Computed values

r2SCAN gives YPd2O4 (space group I4_1/a, #88) an E_form of -1.8 eV per atom.

HSEsol predicts that AgCuHgSiSe4 (space group I-4, #82) has an E_form of -0.4 eV per atom.

r2SCAN+rVV10 gives BiIn4Te3(1 0 5) surface (space group I4/mmm, #139) an E_surf of 0.5 J/m2.

r2SCAN+rVV10 predicts that Sc2Hf2N3 (space group C2/m, #12) has an E_form of -1.9 eV per atom.

r2SCAN+rVV10 predicts that Cu3TaTe2Se2(1 1 0) surface (space group Cmm2, #35) (remark: may be polar) has an E_surf of 0.7 J/m2.

r2SCANh predicts that KBa16Cu15O24 (space group Cm) has a calculated band gap in the presence of spin-orbit coupling of 3.09 eV, a density ρ of 5.01 g/cc and a formation energy with respect to competing phases of 40 meV atom⁻¹.

r2SCAN predicts that the (01-15) surface of TiNb2C2 (space group R-3m) has a r2SCAN molecular adsorption energy of H2O of -0.79 eV.

HSEsol gives AgSi29N40 (space group P1, #1) (remark: the magnetic order is undecided) a maximum atomic magnetic moment μ_max of 0.25 Bohr magnetons and a saturation magnetization of 0.02 T.